Crystal & System & Theory & Remark & Result \\
\hline
amorphous SiO2 with 4.1 OH per 100 Å² of surface & reaction O-H* + Hf(NMe2)4 → O-Hf(NMe2)3* + HNMe2 (Hf(NMe2)4 = tetrakis(dimethylamido)hafnium) at a full inhibitor layer of pivalic acid (bound by tBuCOOH + OH* → C5H9O2* + H2O; 2.8 per nm²), 1.45 nm² cell & r²SCAN+rVV10 & not checked against measurements; an unconfirmed saddle; one patch of a glass that a learned potential made; the slab has a lower form & apparent activation energy relative to the separated reactants -0.37 eV; activation energy from the adsorbed state 0.36 eV \\
Nb2O5 (amorphous) & reaction Nb-O + H2O → Nb-OH + H-O of one molecule with one Nb-O bond, at one 2 Å bond picked as typical, with the attacked Nb bonded to 6 O, and the leaving O to 2 Nb at an angle of 163° to the bond & PBE0-D3(BJ) on r²SCAN+rVV10 geometries & barely checked against measurements; a learned potential made the glass; other bonds change too; probably about 0.2 eV too low, to judge by coupled cluster on molecules; the search is unsure in glasses with a metal; the attacked bond doesn't fully break & reaction barrier measured from the free molecule and the empty glass 0.69 eV \\
amorphous HfO2 with 6.7 OH per 100 Å² of surface & reaction O-H* + RuO4 → O-RuO3(OH)*, 1.19 nm² cell & r²SCAN+rVV10 & this method missed its lab check on barriers; one patch of a glass that a learned potential made & apparent activation energy relative to the separated reactants 0.42 eV \\
sp²-bonded a-BN & reaction B-N + NH3 → B-NH2 + H-N of one molecule with one B-N bond, at one 1.47 Å bond picked as typical, with the attacked B bonded to 3 N, and the leaving N to 3 B at angles of 110° and 122° to the bond & r²SCAN on r²SCAN+rVV10 geometries & barely checked against measurements; the glass is a bond-switching model; probably about 0.2 eV too low, to judge by coupled cluster on molecules; the attacked bond doesn't fully break & reaction barrier measured from the free molecule and the empty glass 1.69 eV \\